Simulation summary

CH3C(CH2)OH* on Ir(211)
functional: r2SCAN+rVV10//rev-vdW-DF2
remark: the same calculation in rev-vdW-DF2 missed its lab check
E_ads (negative if bound): -2.47 eV
formation energy (gas-phase references: CH4, H2O, H2): 1.25 eV

dried amorphous SiO2 with 1.4 × 10¹⁴ free OH/cm² and strained, exposed surface Si, reaction [C4H9S]* + Hf(NMe2)4 → NMe2* + [C4H9S]Hf(NMe2)3 (Hf(NMe2)4 = tetrakis(dimethylamido)hafnium) at a full inhibitor layer of butanethiol (bound by BuSH → C4H9S* + H*; 0.7 per nm²), supercell area of 1.45 nm²
functional: rev-vdW-DF2//r2SCAN+rVV10
remark: not checked against measurements; one patch of a glass that a learned potential made; the slab has a lower form
ΔE_rxn (separated reactants → adsorbed products): -0.86 eV

Pt in place of one Ta atom 4.2 Å below the Si-terminated TaSi2(10-12) surface
functional: rev-vdW-DF2
remark: this method missed its lab check on pure metals
substitution energy E_sub (Pt on the Ta site, elemental solid reference states): 1.63 eV

interstitial O in amorphous In-Ga-Zn oxide (In:Ga:Zn = 1:2:1)
functional: HSE
remark: a learned potential made the glass; not checked against measurements, and a related check on crystals missed
standard deviation of the (0/-2) charge transition level over sites: 0.22 eV
std. dev. among sites of the 0/-2 transition energy level w.r.t. the VBM: 0.27 eV

non-crystalline In–Ga–Zn oxide with [In]:[Ga]:[Zn] = 10:1:1, O atom (bonded to 2 In and 1 Zn; to 3 In and 1 Zn without the defect; 3.00 Å from the defect) at an O vacancy holding one H (charge +1; as H on metal; the missing O was bonded to 3 In; nearest metals In at 2.1 Å, In at 2.3 Å, In at 2.4 Å, In at 2.9 Å and Zn at 3.2 Å)
functional: LAK on r2SCAN geometries
remark: such values missed their lab check; a learned potential made the glass
¹⁷O quadrupole coupling constant (C_Q): 3.94 MHz

single Cu adatom on Re(1 ML, pseudomorphic)/Ru(0001)
functional: r2SCAN+rVV10
remark: the added element's arrangement is assumed
shortest distance to an Re atom at the most stable adsorption site: 2.53 Å
height h at the preferred adsorption site, above the top atom of the clean surface: 2.00 Å
Bader charge at the most stable site: 0.03 e
magnitude of the Hirshfeld atomic spin population N↑ − N↓ of the adatom at the minimum-energy site: 0.00 μ_B
energy of the hcp hollow relative to the fcc hollow: -0.061 eV

Zn substituting for Mo in free-standing monolayer 2H-MoSe2
functional: HSE
remark: such values missed their lab check
(+/0) donor level above the valence band: 0.12 eV
(+/0) donor level below the conduction band: 1.86 eV
CTL (+1/0) w.r.t. vacuum: -5.61 eV
(0/-) acceptor level above the valence band: 0.88 eV
(0/-) acceptor level below the conduction band: 1.09 eV
CTL (0/-1) w.r.t. vacuum: -4.84 eV

m-zirconium oxide, zirconium-site rhenium (Re_Zr)
functional: r²SCAN
d_min(Re–O), q = -1: 2.02 Å
magnitude of the Re displacement from its lattice site for defect charge -1: 0.22 Å

nonpolar Pbcn phase of HfO2 with 3.12% of the cations replaced by La, 3.12% by Al and 1.56% of the O atoms removed for charge neutrality, zero stress, one Hf30LaAlO63 special quasirandom structure (SQS)
functional: r2SCAN+rVV10
cell volume per cation: 36.09 Å³

OH-terminated amorphous TiO2 (4.1 OH nm⁻²), tricarbonyl(trimethylenemethane)ruthenium adsorbed on a full inhibitor layer of pyridine (bound by pyridine + H* → C5H6N*; 1.4 per nm²), less one molecule per cell,, lateral cell area 1.46 nm², under 10 Pa of gas
functional: transition-state theory on ωB97M-V//r2SCAN+rVV10
remark: not checked against measurements; one patch of a glass that a learned potential made; with estimated vibrations
log₁₀ of the equilibrium fractional surface coverage of the undissociated molecule at 250 °C, reactions excluded: -7.8

Si(111), with one F on each top Si atom, etch step (*Si)3SiF + CF3(g) → (*Si)2SiF(CF3) + *Si• (CF3• breaking the Si-Si back bond), 1.15 nm² cell
functional: HSE06-D3(BJ)//r2SCAN+rVV10 with a ωB97M-V cluster correction
remark: not checked against measurements; its electronic state is in doubt
reaction energy relative to the separated reactants: -0.07 eV

the aqueous cleavage of the Ge-Si bond of GeH2(SiH3)-SiH3 (a cluster model of SiGe) by water (helped by NH3), 3 further explicit waters, etchant at 1 mol/L, direct path with no adduct
functional: r2SCAN-D4/SMD//B3LYP-D4
remark: this method missed its lab check; no saddle was found, so a constrained structure stands in for it
ΔG‡(TS1) from separated reactants for Ge–O formation, Ge–Si cleavage and H transfer at 25 °C: 154.4 kJ/mol

Co(Me-amd)2 adsorbed on Si-terminated CoSi2(111), Me-amd: N,N'-dimethylacetamidinate
functional: r2SCAN+rVV10//rev-vdW-DF2
remark: the same calculation in rev-vdW-DF2 missed its lab check; may be bound too weakly, as this method favours another spin
E_ads (negative if bound): -4.21 eV
formation energy (reference phases: Co(s), CH4(g), NH3(g), H2(g)): 7.63 eV

C adatom defect in free-standing monolayer h-BN
functional: HSE
remark: such values missed their lab check
(+/0) donor level above the valence band: 0.80 eV
CTL (+1/0) w.r.t. vacuum: -5.77 eV
(0/-) acceptor level above the valence band: 3.38 eV
CTL (0/-1) w.r.t. vacuum: -3.19 eV

dipolar dissociation (DD) channel e⁻ + ReO3Cl → O⁻ + [ReO2Cl]⁺ + e⁻ (gas phase)
functional: PBE0-D3(BJ)//ωB97X-D3(BJ)
remark: not checked against measurements
0 K thermochemical threshold energy: 14.27 eV

a C dangling bond (backed by three Si) near the interface of SiO2 on the polar faces of 4H-SiC (model 3), 0.8 Å into the 4H-SiC from interface 2, the C face, (000-1), of 4H-SiC against SiO2, total charge 0, reaction: C-H → bare C + H in a nearby bond
functional: HSE
remark: one path at one site in one model; the bonds that change differ from those named; this method missed its lab check
ΔE‡ (forward): 3.68 eV
E_a,rev: 0.36 eV
ΔE = E_final − E_initial: 3.32 eV

amorphous oxide of Ga and Zn in the atomic ratio 5:1, H atom (neighbours Ga at 2.04 Å (which has 4 O), Ga at 2.14 Å (4 O); nearest O at 2.00 and 2.09 Å) with the most spin in its sphere at interstitial H (charge 0; as H on metal; nearest metals Ga at 2.0 Å, Ga at 2.1 Å, Ga at 2.3 Å, Ga at 2.5 Å and Ga at 3.0 Å)
functional: r²SCAN
remark: a learned potential made the glass; this form is never the stable one in HSE06
Fermi contact term of the ¹H hyperfine interaction: 1120 MHz
smallest-magnitude eigenvalue of the ¹H hyperfine matrix: 1113 MHz
¹H hyperfine coupling tensor principal component (intermediate in magnitude): 1120 MHz
largest-magnitude principal value of the ¹H hyperfine tensor: 1128 MHz

bare Mo(110), O atom (in C5MoO5; bonded to C, and to 2 Mo of the surface) of the adsorbed product of the step Mo(CO)6 → Mo(CO)5* + CO*, coverage 0.89 per nm²
functional: r2SCAN+rVV10
remark: the product may have lower forms
r(O-C): 1.35 Å
minimum O–Mo bond distance to the substrate: 2.12 Å
longest adsorbate–surface O–Mo bond: 2.27 Å
height relative to the topmost heavy atom of the surface before adsorption: 1.8 Å

a-InGaZnO4 (cooling rate 3 K/ps), O atom (bonded to 1 In, 1 Ga and 1 Zn; 3.11 Å from the defect) at interstitial H (charge -1; as H on metal; nearest metals Zn at 1.6 Å, Zn at 1.7 Å, Ga at 2.7 Å, In at 2.9 Å and In at 3.3 Å)
functional: LAK on r2SCAN geometries
remark: such values missed their lab check; a learned potential made the glass; usually not the lowest form at this charge
¹⁷O quadrupole coupling constant (C_Q): 4.24 MHz

gaseous SiH2(C2H4), name: (ethylene)dihydridosilicon
functional: r2SCAN-D4//ωB97X-D3(BJ)
remark: not checked against measurements; the ion is at best metastable
adiabatic electron affinity (rearranged anion): -0.32 eV
anion vertical detachment energy (after anion rearrangement): 1.19 eV

Hf0.75Zr0.25O2 in the polar orthorhombic phase (space group Pca2_1, No. 29) with uncompensated V_O on 3.12% of O sites, zero stress, one Hf24Zr8O62 special quasirandom structure (SQS)
functional: r2SCAN+rVV10
mean BEC of Hf: 5.25 e
mean BEC of Zr: 4.92 e
mean BEC of O: -2.67 e

one Sc atom on a free-standing 1H-MoSe2 sheet missing one complete MoSe_6 trigonal prism, in its adsorbed configuration
functional: r2SCAN+rVV10
Bader partial charge of scandium: 1.64 e
Sc magnetic moment (Hirshfeld): 0.03 μ_B
total spin moment of the cell: 1 μ_B
shortest Sc-Se distance: 2.56 Å
shortest Sc-Mo distance: 3.04 Å

Rb + Re system (two neutral atoms in free space), lowest unrestricted SCF solution located
functional: scalar-relativistic r2SCAN
N↑ − N↓ at 1.4 Å separation: 2
N↑ − N↓ at 1.5 Å separation: 2
N↑ − N↓ at 2 Å separation: 2
N↑ − N↓ at 2.2 Å separation: 4
N↑ − N↓ at 2.4 Å separation: 4
N↑ − N↓ at 2.6 Å separation: 4

germanium (100)-(2×1) with a single chlorine on each dimer atom, etch step (*Ge)2GeCl2 + HCl(g) → (*Ge)GeCl3 + *GeH (HCl breaking the Ge-Ge back bond; once the site has reacted with 1 Cl2), cell area 1.28 nm²
functional: rev-vdW-DF2//r2SCAN+rVV10
remark: not checked against measurements; includes the strain of a crowded layer
reactant adsorption energy before reaction (negative means binding): -0.14 eV
reaction energy relative to the separated reactants: -0.38 eV